| Formula | Symmetry | Functional | Result |
|---|---|---|---|
| L12 TiIr<sub>3</sub> | Pm-3m, no. 221 | SCAN+rVV10 | density of states within about 0.2 eV of the Fermi energy 0.582 states/eV per atom; average band velocity magnitude at E<sub>F</sub> 5.326 10⁵ m/s |
| La<sub>2</sub>AgAl<sub>7</sub> | P-4m2, no. 115 | r2SCAN+SOC | density of states within about 0.2 eV of the Fermi energy 0.279 states/eV per atom |